Simulation summary

r2SCAN+rVV10 predicts that one He atom in organosilicate glass (SiCOH) with two methyl groups to three Si (modelled as Si27C18O45H54) (at one cell's bottleneck, centred 1.77 Å from the nearest atom of the undisturbed glass, closest contact He to H 2.18 Å, at the transition state) (remark: the glass is a bond-switching model) has a Bader charge of He of -0.01 e, a largest displacement of an atom of the glass of 0.80 Å and a strain energy of the glass of 0.05 eV.